DFT results

Formula & System & Theory & Remark & Result \\
\hline
amorphous In-Ga oxide (In:Ga = 1:5) & O atom (bonded to 3 Ga at 1.88 to 1.90 Å), defect-free, quenched sample 6 & HSE06 on r2SCAN geometries & such values missed their lab check; a learned potential made the glass & ¹⁷O C_Q 6.08 MHz \\
non-crystalline In-Ga oxide of metal composition In:Ga = 1:2 & O atom (bonded to 1 In and 2 Ga; 3.52 Å from the defect) at an O vacancy holding one H (charge -1; as H on metal; the missing O was bonded to 3 Ga; nearest metals Ga at 2.0 Å, Ga at 2.0 Å, Ga at 2.6 Å, In at 3.2 Å and Ga at 3.3 Å) & r2SCAN & such values missed their lab check; a learned potential made the glass; metals trap two of the electrons, and in HSE06 such forms are almost never as stable as charge +1 & ¹⁷O C_Q 6.08 MHz; electric field gradient asymmetry parameter 0.36 \\
non-crystalline Ga-Zn oxide of metal composition Ga:Zn = 2:1 & O atom (bonded to 2 Ga and 1 Zn; 3.57 Å from the defect) at interstitial H (charge +1; as a hydroxyl; nearest metals Zn at 2.4 Å, Zn at 2.5 Å, Ga at 2.6 Å, Zn at 2.7 Å and Ga at 3.0 Å) & r2SCAN & such values missed their lab check; a learned potential made the glass; includes a lasting rearrangement of the glass; the sign means little, as η is near 1 & ¹⁷O C_Q -5.22 MHz; electric field gradient asymmetry parameter 0.92 \\
amorphous In-Ga oxide (In:Ga = 2:1) & O atom (bonded to 2 In and 1 Ga; 2.58 Å from the defect) at interstitial H (charge +1; as a hydroxyl; nearest metals In at 2.5 Å, In at 2.6 Å, In at 2.7 Å, In at 2.7 Å and Ga at 3.2 Å) & HSE06 on r2SCAN geometries & such values missed their lab check; a learned potential made the glass & ¹⁷O C_Q 4.53 MHz \\
amorphous In-Zn oxide (In:Zn = 2:1) & O atom (bonded to 2 In and 2 Zn at 2.00 to 2.22 Å), defect-free, quenched sample 4 & r2SCAN & such values missed their lab check; a learned potential made the glass & ¹⁷O C_Q 1.87 MHz; electric field gradient asymmetry parameter 0.82 \\
non-crystalline Ga-Zn oxide of metal composition Ga:Zn = 5:1 & O atom (bonded to 3 Ga at 1.82 to 1.98 Å) (the lower in coupling of 2 such), defect-free, quenched sample 6 & r2SCAN & such values missed their lab check; a learned potential made the glass & ¹⁷O C_Q 5.21 MHz; electric field gradient asymmetry parameter 0.60 \\
amorphous In-Zn oxide (In:Zn = 1:2) & O atom (bonded to 4 Zn; 3.14 Å from the defect) at an O vacancy holding two H (charge +2; as one H on metal and a hydroxyl; the missing O was bonded to 1 In and 3 Zn; nearest metals Zn at 1.7 Å, In at 1.9 Å, Zn at 2.2 Å, Zn at 2.7 Å and In at 3.3 Å) & r2SCAN & such values missed their lab check; a learned potential made the glass; the sign means little, as η is near 1 & ¹⁷O C_Q 2.43 MHz; electric field gradient asymmetry parameter 0.91 \\
amorphous 3:2:1 indium-gallium-zinc oxide & O atom (bonded to 2 In and 2 Ga at 1.88 to 2.29 Å), defect-free, quenched sample 7 & HSE06 on r2SCAN geometries & such values missed their lab check; a learned potential made the glass & ¹⁷O C_Q 3.38 MHz \\
amorphous Ga2O3 & O atom (bonded to 3 Ga; 2.73 Å from the defect) at an O vacancy (charge +2; the missing O was bonded to 3 Ga; nearest metals Ga at 2.2 Å, Ga at 2.5 Å, Ga at 2.5 Å, Ga at 3.0 Å and Ga at 3.6 Å) & r2SCAN & such values missed their lab check; a learned potential made the glass & ¹⁷O C_Q 6.20 MHz; electric field gradient asymmetry parameter 0.31 \\
amorphous 2:3:1 indium-gallium-zinc oxide & O atom (bonded to 2 In and 2 Ga; 3.83 Å from the defect) at interstitial H (charge +1; as a hydroxyl; nearest metals Ga at 2.4 Å, Ga at 2.6 Å, In at 2.7 Å, Ga at 2.8 Å and Ga at 3.0 Å) & LAK on r2SCAN geometries & such values missed their lab check; a learned potential made the glass & ¹⁷O C_Q 2.65 MHz \\
non-crystalline In-Zn oxide of metal composition In:Zn = 5:1 & O atom (bonded to 4 In; 3.06 Å from the defect) at an O vacancy (charge 0; the missing O was bonded to 4 In; nearest metals In at 1.9 Å, In at 2.3 Å, In at 2.5 Å, In at 2.7 Å and Zn at 3.1 Å) & r2SCAN & such values missed their lab check; a learned potential made the glass; it may ionize in a larger cell & ¹⁷O C_Q 2.26 MHz; electric field gradient asymmetry parameter 0.44 \\
amorphous In-Ga oxide (In:Ga = 1:1) & O atom (of a hydroxyl; neighbours Ga at 2.15 Å (which has 5 O), In at 2.16 Å (5 O), In at 2.35 Å (6 O); H at 0.979 Å; 0.98 Å from the defect) at interstitial H (charge +1; as a hydroxyl; nearest metals Ga at 2.5 Å, In at 2.6 Å, In at 2.9 Å, Ga at 3.1 Å and Ga at 3.2 Å) & LAK on r2SCAN geometries & such values missed their lab check; a learned potential made the glass & ¹⁷O C_Q -6.20 MHz; electric field gradient asymmetry parameter 0.71 \\